{"compound": "amorphous InGaZnO4", "system": "O atom (neighbours Ga at 1.85 Å (which has 4 O), Ga at 1.87 Å (3 O), Zn at 2.03 Å (4 O); 2.32 Å from the defect) at an O vacancy holding one H (charge -1; as H on metal; the missing O was bonded to 1 In, 1 Ga and 2 Zn; nearest metals Zn at 1.9 Å, Zn at 2.1 Å, In at 2.7 Å, Ga at 2.7 Å and Zn at 3.1 Å)", "method": "HSE06 ΔSCF on r2SCAN geometries", "remark": "not checked against measurements; a learned potential made the glass; metals trap two of the electrons, and in HSE06 such forms are almost never as stable as charge +1; without the cell's charged background, about 0.2 eV higher per unit of positive charge", "core-level O 1s binding-energy shift (relative to its element's mean in the defect-free film) [eV]": -0.24}
{"compound": "ordered Hf0.5Zr0.5O2", "space_group": "Pc", "system": "Ga substitutional on Hf (Ga_Hf), polar orthorhombic phase, Hf and Zr in alternate (001) planes, charge -1, atom: O with 1 Ga at 2.10 Å, 2 Zr at 2.11 to 2.26 Å and 1 Hf at 2.29 Å, 2.1 Å from the defect", "method": "HSE06 ΔSCF on r2SCAN geometries", "remark": "such values missed their lab check", "core-level O 1s binding-energy shift (relative to the same site in the perfect crystal) [eV]": -0.50, "core-level O 1s binding-energy shift (relative to the mean over O's sites in the perfect crystal) [eV]": -0.25}
{"compound": "alpha-quartz SiO2", "space_group": "P3_221", "system": "P-H pair (P_Si–H_i), charge 0, atom: O with 1 Si at 1.61 Å and 1 P at 1.67 Å, 1.7 Å from the defect", "method": "r2SCAN ΔSCF", "remark": "such values missed their lab check", "core-level O 1s binding-energy shift (relative to the perfect crystal) [eV]": -0.56, "initial-state part of the O 1s shift (relative to the perfect crystal) [eV]": -0.37, "final-state (screening) part of the O 1s shift (relative to the perfect crystal) [eV]": -0.19}
{"compound": "amorphous In-Ga oxide (In:Ga = 3:1)", "system": "O atom (neighbours In at 2.13 Å (which has 6 O), In at 2.17 Å (6 O), In at 2.26 Å (6 O), In at 2.39 Å (5 O); 3.6 Å from the defect) at interstitial H (charge -1; as H on metal; nearest metals In at 1.9 Å, In at 2.0 Å, Ga at 3.0 Å, In at 3.1 Å and In at 3.4 Å)", "method": "r2SCAN ΔSCF", "remark": "not checked against measurements; a learned potential made the glass; usually not the lowest form at this charge; includes a lasting rearrangement of the glass; without the cell's charged background, about 0.2 eV higher per unit of positive charge", "core-level O 1s binding-energy shift (relative to its element's mean in the defect-free film) [eV]": -0.16}
{"compound": "uncovered (100) face of copper", "system": "O atom (bonded to 4 Cu of the surface) of reacted O3 (split into O (on Cu) and O2 (on Cu)), surface coverage 0.99 nm⁻²", "method": "r2SCAN ΔSCF on r2SCAN+rVV10 geometries", "remark": "not checked against measurements; other products may be lower", "core-level O 1s binding-energy shift (relative to O bonded to O in gaseous O3, after adding the adsorbate-free surface's work function) [eV]": -8.18, "initial-state part of the O 1s shift (relative to O bonded to O in gaseous O3, after adding the adsorbate-free surface's work function) [eV]": -3.04, "final-state (screening) part of the O 1s shift (relative to O bonded to O in gaseous O3, after adding the adsorbate-free surface's work function) [eV]": -5.14}
{"compound": "sapphire (Al2O3)", "system": "Cl substitutional on O (Cl_O), charge +1, atom: O with 4 Al at 1.77 to 2.05 Å, 3.9 Å from the defect", "method": "PBEsol ΔSCF on r2SCAN geometries", "remark": "such values missed their lab check", "core-level O 1s binding-energy shift (relative to the perfect crystal) [eV]": 0.69}
{"compound": "uncovered (0001) face of ruthenium", "system": "O atom (bonded to 2 H, and to Ru of the surface) of intact adsorbed H2O, surface coverage 0.99 nm⁻²", "method": "RPBE ΔSCF on r2SCAN+rVV10 geometries", "remark": "not checked against measurements", "core-level O 1s binding-energy shift (relative to O bonded to 2 H in gaseous H2O, after adding the adsorbate-free surface's work function) [eV]": -1.89}
{"compound": "amorphous In-Ga-Zn-O (In:Ga:Zn = 2:2:1)", "system": "O atom (of a hydroxyl; neighbours Ga at 2.01 Å (which has 5 O), In at 2.21 Å (7 O), In at 2.46 Å (6 O); H at 0.971 Å; 0.97 Å from the defect) at interstitial H (charge -1; as a hydroxyl; nearest metals Ga at 2.7 Å, Zn at 2.7 Å, In at 2.9 Å, In at 2.9 Å and In at 3.1 Å)", "method": "HSE06 ΔSCF on r2SCAN geometries", "remark": "a learned potential made the glass; metals trap two of the electrons, and in HSE06 such forms are almost never as stable as charge +1; without the cell's charged background, about 0.2 eV higher per unit of positive charge", "core-level O 1s binding-energy shift (relative to its element's mean in the defect-free film) [eV]": 0.85}